DFT results

Formula  Symmetry  Case  Theory  Result
ZrCrAgS$_4$  Imma, #74  -  r2SCAN  average Bader volume of Ag 21.3 Å3; average Bader volume of Cr 10.0 Å3; average Bader volume of Zr 12.5 Å3; average Bader volume of S 25.0 Å3
La$_2$TeS$_2$  P$\bar{3}$m1, #164  -  r²SCAN+rVV10  avg. Bader charge (La) 1.88 e; avg. Bader charge (Te) -1.24 e; avg. Bader charge (S) -1.26 e
Er$_3$SiO$_{10}$Se$_2$F  Pnna, #52  -  r2SCAN  atomic volume 13.4 Å^3/atom
GdB$_6$  Pm$\bar{3}$m, #221  -  r2SCAN  NN B–B separation 1.63 Å; shortest Gd–B distance 3.01 Å
GaPdZnO$_4$  C2/m, #12  -  HSE06  maximum absolute local magnetic moment on Pd (atomic-sphere integration) 0.56 μB; maximum absolute local magnetic moment on O (atomic-sphere integration) 0.27 μB
Hg$_3$Nb$_2$SO$_4$F$_{10}$  Fdd2, #43  -  r²SCAN+rVV10  VB1–VB2 splitting 0.01 eV
ScK$_3$Br$_6$  P2$_1$/c, #14  -  r²SCAN+rVV10  average Bader volume of K 21.8 Å3; average Bader volume of Sc 10.4 Å3; average Bader volume of Br 42.1 Å3
BiRhSc  F$\bar{4}$3m, #216  -  r2SCAN  elastic modulus c$_{11}$ 172 GPa; elastic modulus c$_{12}$ 78.0 GPa; elastic modulus c$_{44}$ 32.3 GPa
Na$_3$H$_2$Cl  P$\bar{3}$m1, #164  -  r2SCAN  energy above the convex hull 38 meV/atom; atomisation energy per atom 2.39 eV/atom; ρ$_{calc}$ 1.73 g/cm^3
Pt$_3$LaP  P4mm, #99  -  r2SCAN  ε′(633 nm) -5.2; ε″(633 nm) 16
InIrNiZr  F$\bar{4}$3m, #216  -  r2SCAN  PDOS(E$_F$) of zirconium 4d orbitals per eV per atom of Zr 0.13; PDOS(E$_F$) of nickel 3d orbitals per eV per atom of Ni 0.25; PDOS(E$_F$) of iridium 5d orbitals per eV per atom of Ir 0.14; PDOS(E$_F$) of indium 5s orbitals per eV per atom of In 0.008; PDOS(E$_F$) of indium 5p orbitals per eV per atom of In 0.058
NbTiLaGe$_2$  I$\bar{4}$m2, #119  -  r2SCAN  PDOS(E$_F$) of lanthanum 5d orbitals per eV per atom of La 0.36; PDOS(E$_F$) of lanthanum 4f orbitals per eV per atom of La 0.060; PDOS(E$_F$) of titanium 3d orbitals per eV per atom of Ti 0.95; PDOS(E$_F$) of niobium 4d orbitals per eV per atom of Nb 1.10; PDOS(E$_F$) of germanium 4s orbitals per eV per atom of Ge 0.009; PDOS(E$_F$) of germanium 4p orbitals per eV per atom of Ge 0.12
SnV5(PO4)6  P1  119Sn Mössbauer spectrum  r2SCAN  Sn isomer shift relative to CaSnO$_3$ or SnO$_2$ -0.22 mm/s; Sn quadrupole splitting -0.16 mm/s; Sn-site V$_{zz}$ 1.86 ×10²¹ V/m²; electric field gradient asymmetry η at the tin nucleus 0.55
Ag$_3$Y$_2$Ca  P$\bar{3}$m1, #164  -  r2SCAN  interband imaginary permittivity ε″ at 0.5 eV 76; interband imaginary permittivity ε″ at 0.75 eV 33; interband imaginary permittivity ε″ at 1 eV 13; interband imaginary permittivity ε″ at 1.25 eV 7.5; interband imaginary permittivity ε″ at 1.5 eV 5.2; interband imaginary permittivity ε″ at 2 eV 4.3
FeMnTiHf  P4mm, #99  -  r2SCAN  Fe-site V$_{zz}$ 0.27 ×10²¹ V/m²; electric field gradient asymmetry η at the iron nucleus 0.00
LaAlNpO6  P-31c  -  r²SCAN+U  Np 6d orbital occupancy per atom 1.6; DOS-weighted average of E − E$_{VBM}$ over occupied Np 6d states -3.56 eV; Np 5f orbital occupancy per atom 3.5; DOS-weighted average of E − E$_{VBM}$ over occupied Np 5f states -1.52 eV; O 2p orbital occupancy per atom 4.7; DOS-weighted average of E − E$_{VBM}$ over occupied O 2p states -2.34 eV